* gaseous TaF4(NiPr2)⁺, doublet, cation of: (diisopropylamido)tetrafluorotantalum: ωB97X-D3(BJ) (remark: the ion is at best metastable) distance from the Ta centre to the nearest ligand F atom 1.823 Å, center-to-ligand d_max(Ta–F) 1.866 Å, distance between the tantalum and nitrogen atoms 2.162 Å, F-Ta-F bond angle (min.) 96 °, largest F–Ta–F bond angle 159 °, F-Ta-N bond angle (min.) 80 °